Relaxed structures from a DFT study of S on N's site next to Zn on Ga's site in GaN (P63mc)

They can include metastable forms and reference structures, such as a clean host or a free molecule. Learned potentials proposed many of the starting structures, and made any amorphous part.

A periodic cell (Ga77N77SZn), relaxed in HSE06:
156
Lattice="11.1469 -2.7582 5.178 -1.5924 -8.2745 10.356 6.3697 -5.5163 -10.356" pbc="T T T"
N 7.963 -6.433 -8.397
Ga 6.361 -7.355 -7.783
N 6.366 -7.351 -5.832
N 9.568 -7.363 -5.83
N 12.739 -7.35 -5.801
N 4.768 -4.604 -5.831
Ga 6.377 -9.182 -5.181
Ga 9.555 -9.195 -5.173
Ga 7.967 -6.46 -5.234
Ga 4.778 -6.436 -5.185
Ga 11.146 -6.432 -5.177
N 7.964 -6.468 -3.283
N 6.339 -3.659 -3.283
N 6.371 -9.192 -3.226
N 9.554 -9.198 -3.223
N 12.738 -9.193 -3.223
N 15.917 -9.197 -3.236
N 4.782 -6.431 -3.225
N 11.14 -6.437 -3.23
N 3.18 -3.675 -3.23
Ga 7.968 -4.592 -2.896
Ga 4.776 -10.115 -2.594
Ga 7.961 -10.114 -2.591
Ga 11.151 -10.116 -2.592
Ga 14.33 -10.115 -2.59
Ga 6.37 -7.357 -2.599
Ga 9.558 -7.359 -2.596
Ga 12.733 -7.354 -2.584
Ga 15.913 -7.361 -2.604
Ga 4.77 -4.592 -2.6
N 11.263 -4.637 -0.667
N 6.363 -12.87 -0.635
N 4.761 -10.129 -0.64
N 7.959 -10.114 -0.636
N 11.163 -10.127 -0.641
N 14.337 -10.114 -0.637
N 3.185 -7.353 -0.638
N 6.341 -7.402 -0.64
N 9.578 -7.402 -0.639
N 12.744 -7.369 -0.634
N 4.717 -4.593 -0.64
S 7.982 -4.582 -0.65
N 3.178 -1.834 -0.633
Ga 4.768 -11.96 0.006
Ga 11.153 -11.956 -0.003
Ga 14.334 -11.952 -0.005
Ga 7.951 -11.949 -0.002
Ga 6.344 -9.235 -0.004
Ga 9.579 -9.235 -0.003
Ga 12.748 -9.198 -0.002
Ga 4.771 -6.436 0.006
Ga 11.158 -6.425 0.001
Ga 14.328 -6.435 -0.009
Ga 3.129 -3.675 -0.001
Ga 1.586 -0.915 0.006
Ga 7.961 -6.687 0.089
Ga 6.148 -3.55 0.09
N 9.553 -14.706 1.947
N 11.15 -11.952 1.948
N 3.185 -9.19 1.946
N 6.366 -9.196 1.946
N 9.561 -9.197 1.949
N 4.775 -11.953 1.96
N 7.961 -11.949 1.952
N 14.333 -11.949 1.951
N 12.743 -9.196 1.951
N 7.957 -6.468 1.994
N 1.594 -6.433 1.951
N 4.778 -6.434 1.957
N 11.144 -6.436 1.957
N 3.176 -3.68 1.951
N 6.337 -3.663 1.996
N 9.571 -3.668 2.077
Ga 6.37 -12.868 2.586
Ga 9.559 -12.868 2.578
Ga 12.742 -12.871 2.585
Ga 4.773 -10.11 2.579
Ga 7.964 -10.106 2.577
Ga 11.153 -10.117 2.587
Ga 14.334 -10.113 2.587
Ga 3.18 -7.355 2.589
Ga 6.352 -7.367 2.616
Ga 9.572 -7.364 2.611
Ga 12.735 -7.356 2.581
Ga 1.585 -4.598 2.594
Ga 4.755 -4.604 2.617
Ga 7.971 -4.591 2.58
Ga 11.153 -4.598 2.615
Ga 3.188 -1.84 2.579
Ga 6.37 -1.816 2.613
N 6.375 -12.866 4.547
N 9.569 -12.875 4.523
N 12.739 -12.869 4.537
N 1.634 -10.114 4.539
N 4.787 -10.1 4.525
N 7.969 -10.096 4.523
N 11.148 -10.113 4.536
N 12.714 -7.362 4.535
N 3.188 -7.35 4.541
N 1.596 -4.592 4.544
N 7.947 -4.605 4.542
N 14.323 -15.62 4.569
N 6.363 -7.359 4.556
N 9.55 -7.354 4.553
N 4.773 -4.6 4.558
N 11.154 -4.604 4.569
Ga 4.751 -11.936 5.122
Ga 7.995 -11.932 5.129
Ga 12.735 -14.702 5.189
Ga 14.326 -11.951 5.173
Ga 11.153 -11.95 5.174
Ga 3.2 -9.187 5.178
Ga 6.376 -9.198 5.18
Ga 9.561 -9.192 5.18
Ga 12.736 -9.197 5.177
Ga 1.594 -6.432 5.178
Ga 4.775 -6.438 5.19
Ga 7.956 -6.436 5.182
Ga 11.137 -6.438 5.188
Ga 6.369 -3.677 5.181
Ga 9.545 -3.682 5.161
N 12.731 -14.705 7.137
N 7.998 -11.932 7.072
N 11.157 -11.946 7.119
N 3.185 -9.189 7.131
N 6.368 -9.199 7.127
N 9.564 -9.189 7.123
N 1.59 -6.434 7.131
N 4.777 -6.439 7.136
N 7.959 -6.439 7.134
N 11.146 -6.438 7.135
Ga 9.569 -12.869 7.775
Ga 12.741 -12.867 7.768
Ga 1.592 -10.11 7.765
Ga 4.776 -10.107 7.76
Ga 7.971 -10.104 7.777
Ga 11.148 -10.113 7.767
Ga -0.005 -7.356 7.763
Ga 6.37 -7.361 7.772
Ga 9.554 -7.355 7.769
Ga 3.181 -7.35 7.765
N 4.748 -10.066 9.718
N 11.157 -10.108 9.72
N 7.986 -9.997 9.691
N 3.175 -7.332 9.717
N 6.366 -7.348 9.722
N 9.572 -7.323 9.718
Ga 11.189 -11.958 10.351
Ga 3.159 -9.153 10.352
Ga 6.387 -9.193 10.358
Ga 9.569 -9.157 10.35
Zn 8.248 -11.79 10.478
N 11.152 -11.952 12.312
N 6.368 -9.194 12.315
N 9.555 -9.189 12.31
Ga 7.962 -10.107 12.971

A periodic cell (Ga77N77SZn), relaxed in DD-r2SCAN (18.4% exact exchange):
156
Lattice="11.0986 -2.7462 5.1569 -1.5855 -8.2385 10.3138 6.342 -5.4924 -10.3138" pbc="T T T"
N 7.929 -6.405 -8.361
Ga 6.333 -7.324 -7.749
N 6.339 -7.32 -5.807
N 9.527 -7.331 -5.805
N 12.684 -7.319 -5.776
N 4.748 -4.584 -5.806
Ga 9.514 -9.156 -5.15
Ga 6.35 -9.143 -5.158
Ga 4.758 -6.408 -5.163
Ga 7.933 -6.432 -5.211
Ga 11.098 -6.405 -5.154
N 7.93 -6.441 -3.268
N 6.312 -3.643 -3.269
N 6.344 -9.153 -3.212
N 9.514 -9.158 -3.208
N 12.683 -9.153 -3.209
N 15.848 -9.158 -3.221
N 4.762 -6.404 -3.211
N 11.092 -6.409 -3.215
N 3.167 -3.66 -3.215
Ga 7.934 -4.572 -2.882
Ga 4.756 -10.071 -2.582
Ga 7.927 -10.071 -2.579
Ga 11.103 -10.073 -2.579
Ga 14.268 -10.072 -2.578
Ga 6.343 -7.326 -2.586
Ga 9.517 -7.327 -2.584
Ga 12.678 -7.322 -2.572
Ga 15.844 -7.33 -2.592
Ga 4.75 -4.572 -2.588
N 11.216 -4.617 -0.663
N 6.336 -12.815 -0.631
N 4.74 -10.086 -0.636
N 7.925 -10.07 -0.632
N 11.115 -10.083 -0.637
N 14.275 -10.071 -0.633
N 6.314 -7.37 -0.636
N 9.537 -7.371 -0.635
N 3.172 -7.322 -0.634
N 12.689 -7.338 -0.63
N 4.697 -4.573 -0.636
S 7.949 -4.562 -0.645
N 3.164 -1.827 -0.63
Ga 4.748 -11.909 0.008
Ga 7.917 -11.897 0
Ga 11.105 -11.905 -0.002
Ga 14.272 -11.901 -0.003
Ga 6.317 -9.196 -0.002
Ga 9.538 -9.195 -0.001
Ga 12.693 -9.159 -0.001
Ga 4.751 -6.408 0.007
Ga 11.109 -6.397 0.002
Ga 14.266 -6.408 -0.007
Ga 3.116 -3.659 0
Ga 1.58 -0.911 0.007
Ga 7.927 -6.658 0.091
Ga 6.122 -3.535 0.092
N 9.512 -14.643 1.94
N 7.927 -11.897 1.945
N 11.102 -11.9 1.941
N 14.272 -11.898 1.944
N 3.172 -9.15 1.939
N 6.339 -9.156 1.939
N 9.52 -9.158 1.942
N 12.688 -9.157 1.945
N 1.588 -6.406 1.944
N 11.096 -6.408 1.95
N 3.163 -3.665 1.944
N 4.754 -11.902 1.953
N 4.757 -6.406 1.95
N 7.922 -6.441 1.988
N 6.31 -3.648 1.989
N 9.53 -3.653 2.071
Ga 6.342 -12.813 2.577
Ga 9.518 -12.813 2.569
Ga 12.687 -12.816 2.576
Ga 4.752 -10.066 2.57
Ga 7.93 -10.062 2.568
Ga 11.105 -10.073 2.578
Ga 14.272 -10.069 2.578
Ga 3.167 -7.324 2.58
Ga 6.324 -7.336 2.607
Ga 9.53 -7.332 2.602
Ga 12.68 -7.325 2.572
Ga 1.579 -4.578 2.585
Ga 4.735 -4.584 2.608
Ga 7.937 -4.571 2.572
Ga 11.105 -4.579 2.606
Ga 3.175 -1.833 2.57
Ga 6.343 -1.809 2.604
N 6.348 -12.81 4.53
N 9.528 -12.82 4.506
N 12.685 -12.814 4.52
N 1.628 -10.07 4.522
N 4.767 -10.056 4.508
N 7.935 -10.053 4.506
N 11.1 -10.07 4.519
N 3.175 -7.318 4.524
N 6.335 -7.328 4.539
N 9.509 -7.323 4.536
N 12.659 -7.331 4.518
N 1.59 -4.573 4.527
N 4.753 -4.581 4.541
N 7.913 -4.585 4.526
N 14.261 -15.553 4.552
N 11.106 -4.585 4.552
Ga 4.731 -11.885 5.102
Ga 7.961 -11.88 5.11
Ga 9.504 -3.666 5.142
Ga 12.68 -14.638 5.169
Ga 11.105 -11.898 5.154
Ga 14.265 -11.9 5.154
Ga 6.349 -9.158 5.161
Ga 9.52 -9.152 5.16
Ga 12.681 -9.157 5.158
Ga 3.187 -9.147 5.158
Ga 1.588 -6.405 5.158
Ga 4.755 -6.411 5.17
Ga 7.921 -6.409 5.163
Ga 11.089 -6.411 5.169
Ga 6.342 -3.662 5.162
N 7.964 -11.88 7.044
N 12.676 -14.642 7.109
N 11.109 -11.895 7.091
N 6.341 -9.16 7.099
N 3.172 -9.15 7.103
N 9.523 -9.15 7.095
N 1.584 -6.407 7.103
N 4.757 -6.412 7.109
N 7.925 -6.412 7.107
N 11.098 -6.41 7.107
Ga 9.528 -12.814 7.744
Ga 12.686 -12.811 7.738
Ga 1.585 -10.067 7.735
Ga 4.756 -10.063 7.73
Ga 7.938 -10.061 7.747
Ga 11.1 -10.07 7.737
Ga -0.004 -7.325 7.733
Ga 3.168 -7.319 7.735
Ga 6.343 -7.33 7.742
Ga 9.513 -7.324 7.74
N 11.109 -10.064 9.682
N 4.727 -10.023 9.679
N 7.952 -9.954 9.652
N 3.161 -7.301 9.679
N 6.339 -7.317 9.683
N 9.531 -7.292 9.68
Ga 11.141 -11.907 10.31
Ga 6.36 -9.153 10.317
Ga 3.146 -9.114 10.312
Ga 9.528 -9.118 10.31
Zn 8.214 -11.739 10.437
N 11.104 -11.901 12.263
N 6.341 -9.154 12.266
N 9.514 -9.15 12.262
Ga 7.928 -10.064 12.92

A periodic cell (Ga77N77SZn), relaxed in r2SCAN:
156
Lattice="11.1433 -2.7573 5.1844 -1.5919 -8.2718 10.3687 6.3676 -5.5145 -10.3687" pbc="T T T"
N 7.961 -6.431 -8.407
Ga 6.359 -7.353 -7.789
N 9.565 -7.361 -5.836
N 6.365 -7.349 -5.839
N 12.735 -7.348 -5.808
N 4.767 -4.603 -5.838
Ga 6.375 -9.18 -5.185
Ga 9.552 -9.193 -5.177
Ga 7.965 -6.457 -5.237
Ga 4.777 -6.434 -5.189
Ga 11.143 -6.431 -5.181
N 7.961 -6.467 -3.286
N 6.337 -3.658 -3.286
N 6.369 -9.19 -3.23
N 9.552 -9.195 -3.227
N 12.734 -9.191 -3.227
N 15.912 -9.195 -3.239
N 4.781 -6.43 -3.229
N 11.137 -6.435 -3.233
N 3.18 -3.675 -3.234
Ga 7.966 -4.591 -2.891
Ga 4.775 -10.112 -2.595
Ga 7.959 -10.112 -2.592
Ga 11.148 -10.113 -2.592
Ga 14.326 -10.113 -2.591
Ga 6.369 -7.355 -2.599
Ga 9.555 -7.357 -2.596
Ga 12.73 -7.352 -2.584
Ga 15.908 -7.359 -2.605
Ga 4.769 -4.591 -2.601
N 11.257 -4.634 -0.666
N 6.361 -12.867 -0.635
N 4.76 -10.127 -0.641
N 7.957 -10.111 -0.636
N 11.16 -10.124 -0.642
N 14.333 -10.112 -0.637
N 3.185 -7.351 -0.638
N 6.339 -7.399 -0.641
N 9.576 -7.4 -0.639
N 12.74 -7.367 -0.634
N 4.716 -4.592 -0.641
S 7.985 -4.579 -0.647
N 3.177 -1.834 -0.634
Ga 4.767 -11.957 0.008
Ga 11.15 -11.953 -0.001
Ga 7.949 -11.946 0
Ga 14.33 -11.949 -0.002
Ga 6.342 -9.233 -0.001
Ga 9.577 -9.232 0
Ga 12.744 -9.196 0.001
Ga 4.77 -6.434 0.009
Ga 11.154 -6.422 0.003
Ga 14.324 -6.433 -0.006
Ga 3.128 -3.674 0.002
Ga 1.586 -0.915 0.008
Ga 7.959 -6.683 0.091
Ga 6.148 -3.551 0.092
N 9.55 -14.702 1.95
N 3.185 -9.188 1.948
N 6.364 -9.193 1.949
N 4.773 -11.95 1.962
N 7.959 -11.945 1.954
N 11.147 -11.949 1.95
N 14.329 -11.946 1.953
N 9.559 -9.195 1.951
N 12.739 -9.193 1.954
N 7.955 -6.467 1.997
N 1.594 -6.431 1.954
N 4.776 -6.432 1.96
N 11.14 -6.434 1.959
N 3.175 -3.679 1.954
N 6.336 -3.663 1.999
N 9.568 -3.667 2.076
Ga 6.368 -12.865 2.591
Ga 9.557 -12.864 2.583
Ga 12.739 -12.868 2.591
Ga 4.772 -10.107 2.585
Ga 7.962 -10.103 2.583
Ga 11.15 -10.114 2.593
Ga 14.329 -10.11 2.592
Ga 3.18 -7.353 2.595
Ga 6.35 -7.365 2.622
Ga 9.569 -7.362 2.617
Ga 12.731 -7.354 2.587
Ga 1.585 -4.597 2.6
Ga 4.754 -4.603 2.623
Ga 7.969 -4.589 2.585
Ga 11.149 -4.597 2.62
Ga 3.187 -1.84 2.585
Ga 6.369 -1.816 2.618
N 9.566 -12.871 4.53
N 12.736 -12.865 4.543
N 1.633 -10.111 4.545
N 4.786 -10.097 4.531
N 7.967 -10.094 4.529
N 11.145 -10.111 4.542
N 12.71 -7.36 4.541
N 3.187 -7.348 4.547
N 7.946 -4.604 4.548
N 14.318 -15.616 4.574
N 6.374 -12.862 4.552
N 6.361 -7.357 4.562
N 9.548 -7.353 4.559
N 1.596 -4.591 4.55
N 4.772 -4.599 4.564
N 11.151 -4.603 4.574
Ga 4.751 -11.933 5.131
Ga 7.992 -11.929 5.139
Ga 12.732 -14.698 5.198
Ga 11.15 -11.946 5.183
Ga 14.322 -11.948 5.182
Ga 3.2 -9.185 5.187
Ga 6.374 -9.195 5.189
Ga 9.559 -9.189 5.189
Ga 12.733 -9.194 5.186
Ga 1.594 -6.431 5.187
Ga 4.774 -6.437 5.198
Ga 7.954 -6.434 5.191
Ga 11.133 -6.436 5.197
Ga 6.368 -3.677 5.19
Ga 9.543 -3.681 5.171
N 12.727 -14.701 7.146
N 7.996 -11.928 7.082
N 11.153 -11.943 7.128
N 3.185 -9.187 7.14
N 6.367 -9.197 7.136
N 9.561 -9.187 7.132
N 1.59 -6.433 7.14
N 4.776 -6.438 7.145
N 7.957 -6.438 7.143
N 11.142 -6.436 7.144
Ga 9.566 -12.865 7.787
Ga 12.737 -12.863 7.78
Ga 1.592 -10.107 7.777
Ga 4.775 -10.104 7.772
Ga 7.969 -10.101 7.789
Ga 11.145 -10.11 7.779
Ga -0.004 -7.354 7.775
Ga 6.369 -7.359 7.784
Ga 9.551 -7.354 7.782
Ga 3.181 -7.348 7.777
N 4.747 -10.063 9.73
N 11.154 -10.105 9.732
N 7.984 -9.998 9.704
N 3.174 -7.331 9.729
N 6.365 -7.347 9.734
N 9.569 -7.322 9.731
Ga 11.184 -11.955 10.366
Ga 3.159 -9.151 10.368
Ga 6.386 -9.191 10.373
Ga 9.566 -9.156 10.366
Zn 8.246 -11.787 10.493
N 11.149 -11.949 12.327
N 6.367 -9.192 12.33
N 9.552 -9.187 12.326
Ga 7.961 -10.105 12.989
